arsenic (As) (space group Imma, No. 74), under 2 GPa pressure by PBE+rVV10L (remark: doubtful: it includes the strain energy of another functional's geometry) -> enthalpy difference with respect to the Cmce structure -35.06 meV atom⁻¹